Calculated properties

Mg2TiGeO6 (space group No. 146) by PBEsol → bulk modulus B0 176 GPa
yttrium copper arsenide YCu2As2 (space group No. 164) by LAK → atomic volume 19.3 A^3/atom